Calculated properties

NbMoN2 (P-6m2), neutral nitrogen-site vacancy, supercell size: 36 atoms by GGA-PBE (remark: doubtful) -> N(E) within ~0.4 eV of EF 0.462 states/eV per atom